DFT results

Within HSE06 hybrid DFT, a W atom occupying a Ga lattice site (W_Ga) in monoclinic gallium(III) oxide (charge 0, spin 3/2, on the Ga site with 6 O at a mean 2.00 Å, about Cs symmetry, nucleus: Ga with 6 O at 1.92 to 2.08 Å, 3.1 Å from the atom with the most spin, mean of 2 alike) (remark: the isotropic part lacks core polarization) is found to have a gallium-69 hyperfine parameter along the principal axis of weakest coupling of 73.7 MHz, a ⁶⁹Ga principal hyperfine coupling constant (second largest in magnitude) of 74.0 MHz and a ⁶⁹Ga A-tensor eigenvalue of largest magnitude of 76.5 MHz.

Within HSE06 hybrid DFT, the Cd-Mg pair (Cd_Ga–Mg_Ga) in wurtzite gallium nitride (space group P6_3mc) (charge 0, spin 1, about Cs symmetry, nucleus: Ga with 4 N at 1.90 to 1.95 Å, 3.98 Å from the atom with the most spin, mean of 2 alike) (remark: the isotropic part lacks core polarization) is found to have a gallium-69 hyperfine parameter along the principal axis of weakest coupling of -44.1 MHz, a ⁶⁹Ga principal hyperfine coupling constant (second largest in magnitude) of -47.3 MHz and a ⁶⁹Ga A-tensor eigenvalue of largest magnitude of -47.7 MHz.